Calculated properties

r²SCAN+rVV10 gives RbSr2US5 in Immm a Sr quadrupolar coupling magnitude of 29.5 MHz and a highest nuclear quadrupole resonance frequency of strontium of 4.74 MHz.
DFT-r2SCAN predicts that KBa3IrO6 in R-3c has a Ba quadrupolar coupling magnitude of 106 MHz, a highest nuclear quadrupole resonance frequency of barium of 53.1 MHz, a principal EFG component Vzz at the O site of 9.70 ×10²¹ V/m², a (Vxx − Vyy)/Vzz at the O site of 0.49, an O quadrupolar coupling magnitude of 6.00 MHz and a highest nuclear quadrupole resonance frequency of oxygen of 1.73 MHz.
DFT-r2SCAN predicts that ScMgZr2 in P4/mmm has a Mg quadrupolar coupling magnitude of 2.95 MHz, a highest nuclear quadrupole resonance frequency of magnesium of 0.884 MHz, a principal EFG component Vzz at the Zr site of 1.13 ×10²¹ V/m², a (Vxx − Vyy)/Vzz at the Zr site of 0.00, a Zr quadrupolar coupling magnitude of 4.82 MHz and a highest nuclear quadrupole resonance frequency of zirconium of 1.45 MHz.
DFT-r2SCAN predicts that hexagonal Ba₅In₂Al₃Sn intermetallic in No. 187 has an Al quadrupolar coupling magnitude of 2.54 MHz, a highest nuclear quadrupole resonance frequency of aluminum of 0.672 MHz, a principal EFG component Vzz at the Sn site of 2.48 ×10²¹ V/m² and a (Vxx − Vyy)/Vzz at the Sn site of 0.00.
DFT-r2SCAN gives tetragonal hafnium zirconium manganese antimonide (Hf₂Zr₈MnSb₅) in No. 97 a Zr quadrupolar coupling magnitude of 19.4 MHz, a highest nuclear quadrupole resonance frequency of zirconium of 5.64 MHz, a principal EFG component Vzz at the Mn site of 4.60 ×10²¹ V/m², a (Vxx − Vyy)/Vzz at the Mn site of 0.00, a Mn quadrupolar coupling magnitude of 36.7 MHz and a highest nuclear quadrupole resonance frequency of manganese of 11.0 MHz.
DFT-r2SCAN predicts that monoclinic Ni₃Cu₂Zn₂ intermetallic in No. 12 has a Zn quadrupolar coupling magnitude of 4.49 MHz and a highest nuclear quadrupole resonance frequency of zinc of 1.22 MHz.
DFT-r2SCAN predicts that orthorhombic calcium gallium tin oxide (Ca₂Ga₂Sn₂O₉) in No. 60 has a Ga quadrupolar coupling magnitude of 11.6 MHz, a highest nuclear quadrupole resonance frequency of gallium of 6.43 MHz, a principal EFG component Vzz at the Sn site of 7.99 ×10²¹ V/m² and a (Vxx − Vyy)/Vzz at the Sn site of 0.99.
r²SCAN+U gives monoclinic silver iron molybdenum oxide (AgFeMo₂O₈) in No. 15 a Mo quadrupolar coupling magnitude of 2.42 MHz and a highest nuclear quadrupole resonance frequency of molybdenum of 0.712 MHz.
DFT-r2SCAN predicts that tetragonal Hf₂CoRh intermetallic in No. 123 has a Co quadrupolar coupling magnitude of 16.9 MHz, a highest nuclear quadrupole resonance frequency of cobalt of 3.62 MHz, a principal EFG component Vzz at the Rh site of 3.61 ×10²¹ V/m² and a (Vxx − Vyy)/Vzz at the Rh site of 0.00.
DFT-r2SCAN predicts that Mg2Ni3Ga in R-3m has a Ni quadrupolar coupling magnitude of 18.6 MHz, a highest nuclear quadrupole resonance frequency of nickel of 9.55 MHz, a principal EFG component Vzz at the Ga site of -11.0 ×10²¹ V/m², a (Vxx − Vyy)/Vzz at the Ga site of 0.00, a Ga quadrupolar coupling magnitude of 45.6 MHz and a highest nuclear quadrupole resonance frequency of gallium of 22.8 MHz.
DFT-r2SCAN predicts that trigonal AcSiBO₅ in No. 152 has a B quadrupolar coupling magnitude of 0.447 MHz and a highest nuclear quadrupole resonance frequency of boron of 0.240 MHz.
DFT-r2SCAN predicts that tetragonal strontium manganese germanide (SrMnGe) in No. 129 has a Mn quadrupolar coupling magnitude of 10.0 MHz, a highest nuclear quadrupole resonance frequency of manganese of 3.00 MHz, a principal EFG component Vzz at the Ge site of 2.79 ×10²¹ V/m², a (Vxx − Vyy)/Vzz at the Ge site of 0.00, a Ge quadrupolar coupling magnitude of 13.2 MHz and a highest nuclear quadrupole resonance frequency of germanium of 2.20 MHz.